DFT results

| formula | system | method | remark | shift in adsorption energy vs. the clean surface (positive if weaker) [eV] |
|---|---|---|---|---|
| CH2CH2OH* on dmbd-precovered Ru(0001) (1.3 dmbd/nm²) | 1.59 nm² cell, dmbd: 2,3-dimethylbutadiene | r2SCAN+rVV10//rev-vdW-DF2 | the same calculation in rev-vdW-DF2 missed its lab check on clean surfaces; the clean surface's cell may differ in width | 0.28 |